Calculated properties

Formula & Case & Method & Remark & Result \\
\hline
Ge(001)-(2×1):Cl surface, apart from the reacting sites & reaction Ge2H6(g) → Ge2H5* + H* (dissociative adsorption) at the two atoms of one dimer (bare Ge and bare Ge), 2.56 nm² slab cell & transition-state theory on RPBE//r²SCAN+rVV10 & r2SCAN+rVV10 missed its lab check on barriers & log10 r (r in s⁻¹ per free site), from the gas phase at 1 Torr and 300 °C -3.6; log10 r (r in s⁻¹ per free site), from the gas phase at 1 Torr and 400 °C -2.8; log10 r (r in s⁻¹ per free site), from the gas phase at 1 Torr and 500 °C -2.2 \\
Ge(001)-(2×1):H surface, apart from the reacting sites & reaction SiHCl3(g) → SiHCl2* + Cl* (dissociative adsorption; SiHCl2 goes to the Ge atom and Cl to the Ga atom) at the two atoms of one dimer (bare Ge and bare Ga), 2.56 nm² slab cell & transition-state theory on HSE06-D3(BJ)//r²SCAN+rVV10 with a ωB97M-V cluster correction & r2SCAN+rVV10 missed its lab check on barriers & log10 r (r in s⁻¹ per free site), from the gas phase at 1 Torr and 300 °C -1.3; log10 r (r in s⁻¹ per free site), from the gas phase at 1 Torr and 400 °C -0.9; log10 r (r in s⁻¹ per free site), from the gas phase at 1 Torr and 500 °C -0.6; lg(k/s⁻¹), adsorbed state → TS, at 300 °C 4.6; lg(k/s⁻¹), adsorbed state → TS, at 400 °C 5.8; lg(k/s⁻¹), adsorbed state → TS, at 500 °C 6.6 \\
α-quartz SiO2(0001) with 9.7 F per nm² & etch step (*O)2SiF2 + Cl2(g) → (*O)SiClF2 + *OCl (Cl2 breaking the Si-O back bond), 1.44 nm² cell & transition-state theory on ωB97M-V//r²SCAN+rVV10 with a CCSD(T) cluster correction & r2SCAN+rVV10 missed its lab check on barriers; a lower path may exist & log10 r (r in s⁻¹ per free site) from the gas phase at 1 Torr, 25 °C -50.9; log10 r (r in s⁻¹ per free site) from the gas phase at 1 Torr, 250 °C -28.2; log10 r (r in s⁻¹ per free site) from the gas phase at 1 Torr, 600 °C -16.0; log10 of the rate coefficient in s⁻¹ for crossing the activation barrier from the adsorbed state, 25 °C -43.9; log10 of the rate coefficient in s⁻¹ for crossing the activation barrier from the adsorbed state, 250 °C -20.2 \\
β-Si$_3$N$_4$(0001) with respective NH$_2$ and NH surface densities of 6.0 and 6.0 nm⁻² & reaction N-Ti(NH2)(NMe2)2* + NH3 → N-Ti(NH2)2(NMe2)* + HNMe2 (co-reactant's ligand exchange; following N-H* + Ti(NMe2)4 → N-Ti(NMe2)3* + HNMe2 and then N-Ti(NMe2)3* + NH3 → N-Ti(NH2)(NMe2)2* + HNMe2; the grafted Ti is bonded to one NH of the surface), periodic cell with a 1.50 nm² cross section & transition-state theory on HSE06-D3(BJ)//r²SCAN+rVV10 with a ωB97M-V cluster correction & r2SCAN+rVV10 missed its lab check on barriers & log10 of the barrier-crossing rate in s⁻¹ per vacant site from the gas phase at 100 °C and 1 Torr -7.1; log10 of the barrier-crossing rate in s⁻¹ per vacant site from the gas phase at 200 °C and 1 Torr -5.1; log10 of the barrier-crossing rate in s⁻¹ per vacant site from the gas phase at 300 °C and 1 Torr -3.7; log10 of the barrier-crossing rate in s⁻¹ per vacant site from the gas phase at 400 °C and 1 Torr -2.7; log10(k$_f$/s⁻¹) at 100 °C starting from the adsorbed pre-reaction complex -0.9; log10(k$_f$/s⁻¹) at 200 °C starting from the adsorbed pre-reaction complex 1.8 \\
silicon (100) surface in the 2×1 reconstruction with one fluorine atom at each end of every dimer & etch step (*Si)2(*SiF)Si• + SF4(g) → (*Si)2(*SiF)SiF + SF3(g) (the dangling bond taking F from SF4), periodic slab with a lateral area of 1.18 nm² & transition-state theory on HSE06-D3(BJ)//r²SCAN+rVV10 & this method missed its lab check on barriers; semilocal DFT tends to lower or remove radicals' barriers & log₁₀ of the barrier-crossing rate (s⁻¹ per free site) from the gas phase at 25 °C and 1 Torr 0.3; log₁₀ of the barrier-crossing rate (s⁻¹ per free site) from the gas phase at 250 °C and 1 Torr 1.1; log₁₀ of the barrier-crossing rate (s⁻¹ per free site) from the gas phase at 600 °C and 1 Torr 1.8; log₁₀[k(25 °C)/s⁻¹] for reaction from the adsorbed complex 8.4; log₁₀[k(250 °C)/s⁻¹] for reaction from the adsorbed complex 10.6; log₁₀[k(600 °C)/s⁻¹] for reaction from the adsorbed complex 11.8 \\
bare rutile SnO2(110) & etch step CF4(g) → CF3 (on 1 O) + F (on 1 Sn) (CF4 breaking its C-F bond), 1.29 nm² cell & transition-state theory on RPBE//r²SCAN+rVV10 & not checked against measurements; sensitive to the slab's thickness & log₁₀ of the barrier-crossing rate (s⁻¹ per free site) from the gas phase at 25 °C and 1 Torr -34.8; log₁₀ of the barrier-crossing rate (s⁻¹ per free site) from the gas phase at 250 °C and 1 Torr -18.9; log₁₀ of the barrier-crossing rate (s⁻¹ per free site) from the gas phase at 600 °C and 1 Torr -10.2 \\
ZrF$_4$ (β polymorph), ($\bar{1}$11) surface & ligand transfer F* + SiCl3(CH3) → Cl* + SiFCl2(CH3), which hands Cl to a top Zr atom (originally bonded to 6 F), lateral cell area of 1.80 nm² & transition-state theory on rev-vdW-DF2//r²SCAN+rVV10 & r2SCAN+rVV10 missed its lab check on barriers & log10 r (r in s⁻¹ per free site) from the gas phase at 1 Torr, 150 °C -6.6; log10 r (r in s⁻¹ per free site) from the gas phase at 1 Torr, 250 °C -5.3; log10 r (r in s⁻¹ per free site) from the gas phase at 1 Torr, 350 °C -4.4; log10 of the rate coefficient in s⁻¹ for crossing the activation barrier from the adsorbed state, 150 °C 0.5; log10 of the rate coefficient in s⁻¹ for crossing the activation barrier from the adsorbed state, 250 °C 2.6; log10 of the rate coefficient in s⁻¹ for crossing the activation barrier from the adsorbed state, 350 °C 4.1 \\
a-Si$_2$N$_2$O with coverages of 1.7 nm⁻² for NH$_2$, 3.4 nm⁻² for OH and 3.4 nm⁻² for NH & etch step (*N)(*O)2Si(OH) + H2O(g) → (*N)(*O)Si(OH)2 + *OH (H2O breaking the Si-O back bond), Si center with bond distances of 1.62, 1.63 and 1.63 Å to O and 1.71 Å to N before reaction, 1.63 Å bond cleaved, 1.18 nm² simulation cell & transition-state theory on rev-vdW-DF2//r²SCAN+rVV10 & r2SCAN+rVV10 missed its lab check on barriers; a higher saddle may lie on the way; its edge-sharing tetrahedra may be unusually reactive; one patch of a glass that a learned potential made; one site of one small amorphous model; the surface is metastable, as it has a lower form & log₁₀ of the barrier-crossing rate (s⁻¹ per free site) from the gas phase at 250 °C and 1 Torr -5.0; log₁₀ of the barrier-crossing rate (s⁻¹ per free site) from the gas phase at 600 °C and 1 Torr -2.2; log₁₀[k(25 °C)/s⁻¹] for reaction from the adsorbed complex -13.3; log₁₀[k(250 °C)/s⁻¹] for reaction from the adsorbed complex -2.0; log₁₀[k(600 °C)/s⁻¹] for reaction from the adsorbed complex 4.1 \\
H-passivated GaN(0001) & reaction N2H4(g) + H* → N2H3* + H2(g) (exchange with a surface group; the molecule's H atom bonds to the surface group's H atom, and the rest of the molecule stays on the surface) at a surface Ga atom, three-quarters of the surface atoms H-terminated, A = 1.05 nm² per cell & transition-state theory on r²SCAN+rVV10 & not checked against measurements & log10 r (r in s⁻¹ per free site), from the gas phase at 1 Torr and 700 °C 4.3; log10 r (r in s⁻¹ per free site), from the gas phase at 1 Torr and 900 °C 3.8; log10 r (r in s⁻¹ per free site), from the gas phase at 1 Torr and 1100 °C 3.6; decadic logarithm of the kinetic constant in 1/s for an intermediate crossing the barrier at 700 °C 4.9; decadic logarithm of the kinetic constant in 1/s for an intermediate crossing the barrier at 900 °C 6.4; decadic logarithm of the kinetic constant in 1/s for an intermediate crossing the barrier at 1100 °C 7.5 \\
diamond(100)-(2×1), with one H on each dimer atom & etch step (*C)CH3 + H(g) → *C• + CH4(g) (H• breaking the last C-C back bond; once the site has reacted with 2 H2), 1.01 nm² cell & transition-state theory on HSE06-D3(BJ)//r²SCAN+rVV10 & this method missed its lab check on barriers; semilocal DFT tends to lower or remove radicals' barriers & log10 r (r in s⁻¹ per free site) from the gas phase at 1 Torr, 25 °C -4.2; log10 r (r in s⁻¹ per free site) from the gas phase at 1 Torr, 250 °C 0.0; log10 r (r in s⁻¹ per free site) from the gas phase at 1 Torr, 600 °C 2.3 \\
InP(100)-(2×2) surface whose top layer is P dimers, each with one H & etch step *PH + HCl(g) → Cl (on 2 In) + *PH-H (HCl splitting its H-Cl bond), lateral cell area of 1.39 nm² & transition-state theory on HSE06-D3(BJ)//r²SCAN+rVV10 & not checked against measurements & log10 r (r in s⁻¹ per free site) from the gas phase at 1 Torr, 25 °C -1.4; log10 r (r in s⁻¹ per free site) from the gas phase at 1 Torr, 250 °C 0.5; log10 r (r in s⁻¹ per free site) from the gas phase at 1 Torr, 600 °C 1.6; log10 of the rate coefficient in s⁻¹ for crossing the activation barrier from the adsorbed state, 25 °C 0.9; log10 of the rate coefficient in s⁻¹ for crossing the activation barrier from the adsorbed state, 250 °C 5.8; log10 of the rate coefficient in s⁻¹ for crossing the activation barrier from the adsorbed state, 600 °C 8.4 \\
clean GaAs(110) surface & reaction PH3(g) → PH2* + H* (dissociative adsorption; PH2 goes to the In atom and H to the As atom) at two bonded surface atoms (bare In and bare As), 1.35 nm² slab cell & transition-state theory on HSE06-D3(BJ)//r²SCAN+rVV10 & r2SCAN+rVV10 missed its lab check on barriers & log10 r (r in s⁻¹ per free site), from the gas phase at 1 Torr and 400 °C -2.3; log10 r (r in s⁻¹ per free site), from the gas phase at 1 Torr and 550 °C -1.3; log10 r (r in s⁻¹ per free site), from the gas phase at 1 Torr and 700 °C -0.6 \\